Crystal	Space group	Theory	Formation energy [eV per atom]
LiBeN	R3m, rhombohedral	r2SCAN+rVV10	-1.0
ZnBe$_{2}$N$_{2}$	C2/m, monoclinic	r2SCANh	-0.8